Co2VNb3Si4 (space group C2) was studied in r2SCAN, where its average distance from the V site to its 15 nearest neighbors equals 2.874 Å.